{"compound": "silica", "space_group": "P2_1/c", "system": "(100) biaxial strain, ε_∥ = +1.5%, ε_⊥ = 0", "method": "DFT-PBEsol", "static dielectric constant": 4.0, "experiment": "unstrained SiO2 (amorphous, fused silica): static permittivity = 3.75 (293 K)"}
{"compound": "wurtzite magnesium telluride", "system": "uniaxial [11-20] strain of -1%", "method": "DFT (LDA)", "static dielectric constant": 7.8, "experiment": "unstrained MgTe (β, wurtzite, P63mc): static permittivity = 6.1"}
{"compound": "PdPbCl6", "space_group": "R-3m", "method": "DFT-PBEsol", "remark": "doubtful", "static dielectric constant": 11.2}
{"compound": "BaPb2O3", "space_group": "C2/c", "method": "DFT-PBEsol", "static dielectric constant": 17.5}
{"compound": "beta-gallium(III) oxide", "space_group": "C2/m", "system": "(100) in-plane biaxial strain of +1.2%", "method": "DFT-PBEsol", "static dielectric constant": 12.2, "experiment": "unstrained Ga2O3 (β, monoclinic, C2/m): static permittivity = 10"}
{"compound": "MgInAlSeS3", "space_group": "P1", "method": "DFT-PBEsol", "static dielectric constant": 8.4}
{"compound": "CaZn3O4", "space_group": "R-3m", "method": "DFT-PBEsol", "static dielectric constant": 25.4}
{"compound": "K2GeH6", "space_group": "P-3m1", "method": "DFT-PBEsol", "remark": "doubtful", "static dielectric constant": 8.3}